1. hexagonal molybdenum ditelluride, W interstitial defect (W<sub>i</sub>): DD-RSH-CAM (remark: this charge state isn't settled) distance from the W atom to its nearest neighbour, Mo (charge +1) 2.59 Å, distance from the W atom to its nearest neighbour, Mo (charge 0) 2.58 Å, distance from the W atom to its nearest neighbour, Mo (charge -2) 2.58 Å